{"formula": "spinel nickel germanate", "case": "-1.5% uniaxial strain along [110]", "xc": "HSE06", "density [g/cm³]": 6.094, "mean distance to the nearest neighbour [Å]": 1.852, "shortest distance from Ge to its first shell of neighbours [Å]": 1.771, "longest distance from Ge to its first shell of neighbours [Å]": 1.774, "mean transverse strain [%]": 0.451}
{"formula": "Sn₂GeSi₅", "sg": "Imm2", "xc": "HSE06", "density [g/cm³]": 3.923, "mean distance to the nearest neighbour [Å]": 2.440, "lattice constant a [Å]": 8.140, "lattice constant b [Å]": 8.139, "lattice constant c [Å]": 11.51}
{"formula": "Co₂NiGa intermetallic", "sg": "P4/mmm", "xc": "r²SCAN", "density [g/cm³]": 8.991, "mean distance to the nearest neighbour [Å]": 2.436, "lattice constant a [Å]": 3.444, "lattice constant c [Å]": 3.834, "mean distance from the Co site to its 12 nearest neighbours [Å]": 2.530}
{"formula": "CrPt4CoP", "sg": "P4/mmm", "xc": "r²SCAN", "density [g/cm³]": 14.98, "mean distance to the nearest neighbour [Å]": 2.524, "lattice constant a [Å]": 3.883, "lattice constant c [Å]": 6.781, "mean distance from the Co site to its 12 nearest neighbours [Å]": 2.727}
{"formula": "Sn₂GaAlCa₂H₂", "sg": "P3m1", "xc": "r²SCAN", "density [g/cm³]": 4.219, "mean distance to the nearest neighbour [Å]": 2.149, "lattice constant a [Å]": 4.381, "lattice constant c [Å]": 19.71, "mean distance from the Ca site to its 3 nearest neighbours [Å]": 2.546}
{"formula": "lithium nickel oxide (LiNiO₂)", "sg": "C2/c", "experiment": "LiNiO2 (layered, R-3m): density 4.8 g/cm³ (theoretical (crystallographic) density)", "xc": "r²SCAN", "density [g/cm³]": 4.540, "mean distance to the nearest neighbour [Å]": 1.902, "lattice constant a [Å]": 10.04, "lattice constant b [Å]": 2.935, "lattice constant c [Å]": 4.898, "β of the conventional cell [°]": 98.41}
{"formula": "TiNbSe₄ (titanium niobium selenide)", "sg": "C2/m", "xc": "PBEsol", "density [g/cm³]": 5.392, "mean distance to the nearest neighbour [Å]": 2.490, "lattice constant a [Å]": 15.09, "lattice constant b [Å]": 5.069, "lattice constant c [Å]": 7.784, "β of the conventional cell [°]": 109.1}
{"formula": "Mg₃RuPd₂Si₃ (magnesium ruthenium palladium silicide)", "sg": "P6̄2m", "xc": "r²SCAN", "density [g/cm³]": 5.736, "mean distance to the nearest neighbour [Å]": 2.589, "lattice constant a [Å]": 7.102, "lattice constant c [Å]": 3.122, "mean distance from the Si site to its 4 nearest neighbours [Å]": 2.549}
{"formula": "BaCaTaNbO6", "sg": "F-43m", "case": "+1% uniaxial strain along [001]", "xc": "r²SCAN", "density [g/cm³]": 6.802, "mean distance to the nearest neighbour [Å]": 2.183, "shortest distance from Ca to its first shell of neighbours [Å]": 2.858, "longest distance from Ca to its first shell of neighbours [Å]": 2.875, "mean transverse strain [%]": -0.215}
{"formula": "C₁₇H₁₅PO₄", "sg": "P1", "xc": "r²SCAN+D3(BJ)", "density [g/cm³]": 1.522, "mean distance to the nearest neighbour [Å]": 1.142, "lattice constant a [Å]": 5.482, "lattice constant b [Å]": 7.689, "lattice constant c [Å]": 8.445, "mean distance from the P site to its 2 nearest neighbours [Å]": 1.472}
{"formula": "CoPdZrSi₂ (cobalt palladium zirconium silicide)", "sg": "C2", "xc": "r²SCAN", "density [g/cm³]": 7.155, "mean distance to the nearest neighbour [Å]": 2.394, "lattice constant a [Å]": 5.398, "lattice constant b [Å]": 16.18, "lattice constant c [Å]": 5.667, "β of the conventional cell [°]": 118.4}
{"formula": "Ag₈CuSn₃ intermetallic", "sg": "P3m1", "case": "at 2 GPa", "xc": "r²SCAN+D3(BJ)", "density [g/cm³]": 9.639, "mean distance to the nearest neighbour [Å]": 2.824, "shortest distance from Cu to its first shell of neighbours [Å]": 2.615, "longest distance from Cu to its first shell of neighbours [Å]": 2.620, "change in volume [%]": -2.539}